Calculated properties

Calculations on an Bi atom inserted into amorphous La₂O₃ (total cell charge +5, mean over cells of the lowest-energy site) with DFT-r2SCAN (remark: a learned potential made the glass; charge or spin leaves the guest in some cells) yield a Bader charge of Bi of 2.22 e and a net spin moment of 0.0 μB.

With DFT-r2SCAN, we obtain for vacancy-mediated Bi diffusion in hexagonal Ti₂AlN in P6₃/mmc, hexagonal (Al-site substitutional–vacancy pair, vacancy also on the Al site) a Bader charge of Bi (in the lowest state) of -1.32 e, a magnetic moment of Bi (in the lowest state) of 0 μB, a relaxation volume (in the lowest state) of 6.0 Å³, a shortest Bi-Ti distance (in the lowest state) of 2.79 Å and a shortest Bi-Al distance (in the lowest state) of 3.03 Å.

With DFT-r2SCAN, we obtain for vacancy-mediated Bi diffusion in trigonal W₂C in P3̄1m, trigonal (W-site substitutional–vacancy pair, vacancy also on the W site) a Bader charge of Bi (at the transition state) of 0.40 e, a magnetic moment of Bi (at the transition state) of 0 μB, a relaxation volume (at the transition state) of 7.5 Å³, a shortest Bi-C distance (at the transition state) of 2.63 Å and a shortest Bi-W distance (at the transition state) of 2.69 Å.

Calculations on an Bi atom inserted into amorphous Ni₆₀Nb₄₀ (optimized from starting points in the largest free-volume pockets, avg. over sites) with DFT-r2SCAN (remark: a learned potential made the glass) yield a Bader charge of Bi (at the easiest hop's saddle) of -0.24 e, a Bader volume of Bi (at the easiest hop's saddle) of 21.0 Å³, a magnetic moment of Bi (at the easiest hop's saddle) of 0 μB and a distance from Bi to its nearest atom (at the easiest hop's saddle) of 2.45 Å.

Calculations on Bi on Ni's site in NiAl in Pm-3m with DFT-r2SCAN yield a Bader charge of Bi of -1.22 e, a magnetic moment of Bi of 0 μB, a relaxation volume of 20.8 Å³, a shortest Bi-Al distance of 2.72 Å and a shortest Bi-Ni distance of 2.87 Å.